crystal & symmetry & theory & E$_{f}$ [eV/atom] \\
\hline
FeGa$_{6}$Zn$_{2}$ & P-62m, no. 189 & PBEsol & 0.00 \\